Computed values

Crystal; Space group; Method; V/N [A^3/atom]
K₂H₄TeO₆; C2/c; r²SCAN+rVV10; 12.7